## [Pd(C₂H₄NO₂)(H₂O)₂]⁺(aq), square planar, singlet, ligand bound by 1 amine N and 1 carboxyl O; ligand, in any protonation state: glycinate
ωB97M-V/SMD//B3LYP-D4 with 12 explicit outer waters results
summed IAO partial charge of the outer waters: 0.27 e

## aniline adsorbed on AlN(0001), with NH2 on three in four of the top Al atoms and NH3 on the rest, adsorbed without dissociation, 1.00/nm²
r²SCAN+rVV10 results
remark: not checked against measurements; the slab has an unscreened polarization field
E_ads (negative for stable adsorption): -0.64 eV

## a-In–Ga–Zn–O with cation ratio In:Ga:Zn = 2:1:1, O atom (neighbours Ga at 1.94 Å (which has 5 O), Zn at 2.00 Å (5 O), In at 2.10 Å (5 O)), no defects, quench #1, broadening = 1 eV, energy calibrated to expt. ZnO peak
r²SCAN with a full core hole results
remark: such values missed their lab check; a learned potential made the glass
O K-edge absorption onset at a cross section of 0.25 Mb: 531.88 eV
intensity-weighted mean energy of the O K-edge absorption (528–548 eV): 538.31 eV
X-ray absorption peak energy Ep (O K edge, 1st of 3 peaks): 534.3 eV
O K-edge absorption peak energy (2nd of 3 peaks): 538.0 eV
hν at O K-edge XAS peak 3 of 3: 543.2 eV

## isolated Y⁰–Y⁰ atom pair, lowest electronic state found, unrestricted calculation
scalar-relativistic r²SCAN results
N↑ − N↓ at 2.2 Å separation: 0.00
N↑ − N↓ at 2.4 Å separation: 4
N↑ − N↓ at 2.6 Å separation: 4

## OSG network (SiCOH) of composition Si₂₂C₂₂O₃₃H₆₆ with as many CH3 groups as silicon atoms, one Ne atom, at one supercell's bottleneck, with a closest Ne–H contact of 2.29 Å and its centre 1.87 Å from the nearest atom of the empty host
PBE0-D3(BJ) on r²SCAN+rVV10 geometries results
remark: not checked against measurements; the glass is a bond-switching model; the gas only turns or shifts at the saddle
energy barrier for permeation from the gas phase to the highest saddle point on the most favourable path through the glass: 0.10 eV
Ea for diffusion (highest transition state on the easiest route through the glass vs. the most stable site): 0.18 eV

## alpha-quartz silica, pair made of phosphorus replacing silicon and an oxygen vacancy defect, N↑ − N↓ equivalent to 0 μB at q = +3 and 1 μB at q = +2, higher-lying local minimum at q = +3
HSE06 results
remark: the pair isn't bound at some charges; an unsure charge correction; from an extrapolated curve; such values missed their lab check
energy released on relaxing charge state +3 from the equilibrium geometry of charge state +2 to its own: 2.37 eV
S (q = +3, from the q = +2 geometry): 63

## H₂O(ads) on Al₃Sc(111) with Al/Sc termination
r²SCAN+rVV10//rev-vdW-DF2 results
remark: the same calculation in rev-vdW-DF2 missed its lab check
adsorption energy (negative values indicate binding): -0.85 eV

## amorphous indium-gallium oxide (1:1 In:Ga), O atom (bonded to 1 In and 2 Ga; 3.32 Å from the defect) at an O vacancy (charge 0; the missing O was bonded to 3 In and 1 Ga; nearest metals Ga at 1.8 Å, In at 1.8 Å, In at 2.2 Å, In at 2.5 Å and Ga at 3.3 Å)
r2SCAN results
remark: such values missed their lab check; a learned potential made the glass
¹⁷O quadrupole coupling constant (C_Q): 5.18 MHz
asymmetry parameter of the nuclear quadrupole interaction: 0.30

## Al₂O₃ (amorphous) on WSe₂ (monolayer), O atom (bonded to 3 Al at 1.72 to 1.81 Å; 5.5 Å into the amorphous Al2O3 from the interface) in a stack
HSE06 ΔSCF on HSE06+D3(BJ) geometries results
remark: atoms' shifts narrowly missed their lab check; one small model of the interface
O 1s core-level shift with respect to the mean binding energy in the a-Al₂O₃ interior: -0.53 eV

## an O vacancy in amorphous In-Ga-Zn oxide (In:Ga:Zn = 5:1:6), 162-atom sample no. 6
DD-PBE0 + transition-state theory with r²SCAN prefactors results
remark: a learned potential made the glass; not checked against measurements
Ea of defect diffusion in charge state +2, 100–400 °C: 0.86 eV
base-10 logarithm of the diffusivity prefactor D0 in cm²/s in the +2 charge state, 100–400 °C: -1.8

## amorphous InGaZnO₄ with a low mass density of 5.53 g cm⁻³, In atom (neighbours O at 2.16, 2.19, 2.21, 2.21, 2.23 and 2.32 Å; nearest metal Zn at 3.04 Å), non-defective cell, melt-quench realization 2
LAK ΔSCF on r²SCAN geometries results
remark: not checked against measurements; a learned potential made the glass
indium 3d core-level binding energy minus its mean value in the film without defects: 0.17 eV

## Pca2_1 Hf₀.₅Zr₀.₅O₂ (100) slab in vacuum (6 cation layers), polar axis c, Hf and Zr in alternate planes, 1×2 cell, bare, doped with 2 Gd for Hf and 1 O vacancy per 51 Å² cell, dopants in the outermost cation layer at the face with the lower vacuum level before doping
one-shot HSE06 on r²SCAN+rVV10 orbitals and geometries results
remark: not checked against measurements; the doped film is only metastable
solution energy relative to bixbyite Gd₂O₃ and monoclinic HfO₂: 0.122 eV per Gd

## regular Si-O bond near the interface of orthorhombic Hf0.5Zr0.5O2(100) on amorphous SiO2, 0.6 Å into the amorphous SiO2 from interface 1, total charge 0, reaction: among the atoms of Si-O + HF, a step that breaks Hf-O, Hf-O, Si-O, Si-F and O-H and forms Hf-O, Hf-O, Si-F, Si-O and O-H
r²SCAN + transition-state theory with a kT/h prefactor results
remark: one path at one site in one model; a more direct path may be much lower; may include a change elsewhere in the stack; more than one step, with one saddle converged; not checked against measurements
order of magnitude, log10(k/s⁻¹), of the forward rate with zero-point vibrational energy correction at 125 °C: -13.6
order of magnitude, log10(k/s⁻¹), of the forward rate with zero-point vibrational energy correction at 400 °C: -2.5
log10(k_rev/s⁻¹) with zero-point energy correction at 125 °C: 10.8
log10(k_rev/s⁻¹) with zero-point energy correction at 400 °C: 11.9

## t-HfO₂ (110) slab in vacuum (P42/nmc, 6 cation layers), Miller indices referred to a 3.6 × 3.6 × 5.2 Å cell, NH substituted for O, 1 per 26 Å² surface cell on each side
r²SCAN+rVV10 results
remark: not checked against measurements; the film left that phase as it relaxed, and what it became depends on the search
mean metal–ligand bond length of surface NH species attached to 2 metal centres: 2.12 Å
average Bader charge per surface NH group with 2 cation neighbors: -1.16 e
average metal–oxygen bond distance for surface O bonded to 2 cations: 2.01 Å
average Bader charge on surface O atoms bonded to 2 cations: -1.28 e
average metal–oxygen bond distance for surface O bonded to 3 cations: 2.07 Å
average Bader charge on surface O atoms bonded to 3 cations: -1.31 e

## B2 MgRh, monocrystalline, zero surface specularity, mean over crystallographic orientations
RPBE + a Boltzmann size-effect model results
remark: not checked against measurements; its bulk resistivity comes from a calculation that missed its lab check
thin-film resistivity at 295 K and 5 nm thickness: 12.4 μΩ cm
thin-film resistivity at 295 K and 10 nm thickness: 8.87 μΩ cm
thin-film resistivity at 295 K and 20 nm thickness: 6.92 μΩ cm
thin-film resistivity at 295 K and 50 nm thickness: 5.71 μΩ cm

## W(NtBu)2(NMe2)2 adsorbed on TiN(111), with a full layer of NH in the places of the next N, adsorbed without dissociation, 0.68/nm²
r²SCAN+rVV10 results
remark: an idealized termination
substrate deformation energy E_def,sub: 0.02 eV
deformation energy of the adsorbate: 0.02 eV
adsorbate-surface interaction energy relative to the deformed fragments: -1.00 eV
ΔEc,nl on adsorption (nonlocal dispersion term): -0.80 eV

## amorphous Si3N4 with 4.3 NH2 and 4.3 NH per nm², carrying the product of Ru(dmbd)(CO)3 → Ru(dmbd)(CO)2* + CO, reaction Ru(dmbd)(CO)2* + H2 → Ru(dmbd)(CO)2(H2) (which leaves the surface), 1.16 nm² cell, gas at 10 Pa
transition-state theory on HSE06-D3(BJ)//r²SCAN+rVV10 results
remark: not checked against measurements; its edge-sharing tetrahedra may be unusually reactive; one patch of a glass that a learned potential made; the slab has a lower form
lg(r_net / s⁻¹) per site, competing pathways excluded, T = 150 °C: -7.6
lg(r_net / s⁻¹) per site, competing pathways excluded, T = 250 °C: -5.2
lg(r_net / s⁻¹) per site, competing pathways excluded, T = 350 °C: -3.5
lg(r_net / s⁻¹) per site, competing pathways excluded, T = 450 °C: -2.3

## cyclo[CCHCH(O)CHCH]_ad + O_ad → cyclo[CCCH(O)CHCH]_ad + OH_ad on the (321) surface of Mo
optB88-vdW//rev-vdW-DF2 results
remark: not checked against measurements
reaction energy for separately adsorbed reactants and products: 0.00 eV

## bond scission of adsorbed BOH that gives OH* and B* on tungsten (110)
harmonic transition-state theory on rev-vdW-DF2 results
remark: this method missed its lab check on barriers
log₁₀ of the forward rate constant kf (s⁻¹) at 200 °C: -1.2
log₁₀ of the forward rate constant kf (s⁻¹) at 300 °C: 1.1
log₁₀ of the forward rate constant kf (s⁻¹) at 400 °C: 2.7
log10 of the reverse reaction rate per site in s⁻¹ at unit coverages and 300 °C: 3.1

## atomic Ir adsorbed on Ir(111) precovered with 7.8 CO per nm², simulation cell of 1.03 nm² in the surface plane
optB88-vdW//rev-vdW-DF2 results
remark: the same calculation in rev-vdW-DF2 missed its lab check on clean surfaces
ΔE_form vs. Ir(s): 1.93 eV
adsorption energy relative to that on the clean surface (positive = destabilized): 0.20 eV

## 4H-silicon carbide (P6₃mc, hexagonal), interstitial iron, 4H polytype, neutral, 2 unpaired electrons, 1e20 defects/cm³, 300 K, relaxation-time approximation
PBEsol (partly with r²SCAN force constants) + T-matrix and Boltzmann transport results
remark: the same calculation in r2SCAN missed its lab check; leaves out scattering by the defect's spin or reorientation; from a small supercell, whose images affect the defect strongly; rough, as its distortion may be an artifact of one k-point
50% accumulation frequency of the lattice thermal conductivity: 2.3 THz
phonon mean free path ℓ at which the normalised accumulated κ is 50%: 1700 nm

## diamond-cubic Ge (Fd-3m), Al on Ge's site next to interstitial H, at the measured lattice, charge 0, atom: Ge with 1 Al at 2.41 Å and 3 Ge at 2.43 to 2.44 Å, 2.4 Å from the defect
PBEsol ΔSCF on r²SCAN geometries results
remark: such values missed their lab check; one k-point can split like atoms by about 0.3 eV
Ge 2p BE shift vs. pristine crystal: -0.30 eV

## gas-phase reaction Sc2Cl6 → 2 ScCl3
rev-vdW-DF2//PBE0-D3(BJ) results
remark: not checked against measurements
dissociation enthalpy (T = 298 K): 187.7 kJ/mol

## Si₀.₅Ge₀.₅(100)-(2×1) with its dimer atoms each bearing one H, etch step (*Ge)(*GeH)(*Si)SiH + Cl2(g) → (*Ge)(*Si)SiHCl + *GeHCl (Cl2 breaking the Si-Ge dimer bond), one Si at the site coordinated before the step to H at 1.49 Å, Si at 2.36 Å and Ge at 2.40 and 2.45 Å, 1.22 nm² simulation cell
r²SCAN+rVV10 results
remark: one random arrangement of the alloy
silicon-chlorine distance in the transition-state geometry, for the bond that forms: 4.67 Å
germanium-chlorine distance in the transition-state geometry, for the bond that forms: 2.73 Å
Cl-Cl distance at the transition state, a bond that the reaction breaks: 2.26 Å
Si-Ge separation at the saddle point (bond broken in the reaction): 2.72 Å
lower bound on the imaginary frequency of the transition state: 122 cm^-1

## sulfur replacing molybdenum at a (112)[11̄0] symmetrical tilt boundary in C11b MoSi₂, number of solute atoms per unit GB area = 2.44 nm⁻²
LAK + Landauer transport results
remark: the same calculation in r2SCAN missed its lab check on pure metals' clean boundaries; the functionals differ widely on the added resistance; may not be converged; sensitive to the cell, as the crystal has few channels
change in specific resistance relative to the clean grain boundary: 0 fΩ m²
AR: 16.3 fΩ m²
R̄: 65.5 %
areal Landauer conductance: 0.04011 ×10¹⁵ S/m²

## gaseous HNSi, name: iminosilylene
binary-encounter-Bethe (BEB) theory on Hartree-Fock orbitals with an ωB97M-V threshold results
remark: not checked against measurements
total EI cross section (100 eV): 5.57 Å²
total EI cross section (200 eV): 4.22 Å²
total EI cross section (500 eV): 2.39 Å²
total EI cross section (1000 eV): 1.43 Å²

## molecule of HF in an aqueous environment, singlet
B3LYP-D4/C-PCM with 12 explicit outer waters results
mean count of donated hydrogen bonds to outer-sphere water: 1
mean number of HOH···solute hydrogen bonds from the outer waters: 1.7

## (2×1)-reconstructed Si(100) surface with each dimer atom capped by a single Cl, etch step (*Si)2(*SiCl)Si• + FNO(g) → (*Si)2(*SiCl)SiF + NO(g) (the dangling bond taking F from FNO), periodic slab with a lateral area of 1.18 nm²
HSE06-D3(BJ)//r²SCAN+rVV10 results
remark: not checked against measurements; its electronic state is in doubt
ΔE_rxn from isolated reactants to adsorbed products (before desorption): -3.00 eV
desorption energy of the gas-phase product: 0.08 eV

## reactant complex of the gas-phase oxidative addition RhCp + NH3 → RhH(NH2)Cp, multiplicity = 3
r²SCAN-D4//ωB97X-D3(BJ) results
remark: not checked against measurements
relative enthalpy ΔH at 298 K (isolated reactants taken as zero): -119.3 kJ/mol

## 3C-SiC (F-43m) with Sn on 3.12% of the C sites (1.5×10²¹ cm⁻³), periodic array of neutral dopants, at the undoped r2SCAN lattice, no spin-orbit coupling
r2SCAN results
remark: not checked against measurements; the valence band edge is ill-defined
doping-induced shift of the lowest sublevel of the split valence band edge: -0.330 eV
spectral weight of the lowest sublevel of the split valence band edge: 70 %
shift of the second-lowest VBM sublevel (doped − undoped): 1.028 eV
spectral weight in the next-to-lowest level arising from valence band edge splitting: 26 %

## the gas-phase dissociative ionization e⁻ + Ir(MeCp)(C2H4)2 → Ir(MeCp)(C2H4) + C2H4⁺ + 2 e⁻
B2GP-PLYP-D3(BJ)//ωB97X-D3(BJ) results
remark: not checked against measurements
thermochemical threshold Eth(0 K): 12.49 eV

## intralayer interstitial Li in free-standing monolayer MoTe₂ (2H phase)
rev-vdW-DF2 results
remark: the same atoms are lower as another defect; not checked against measurements
binding energy of the free neutral atom to the sheet (positive if bound): 0.09 eV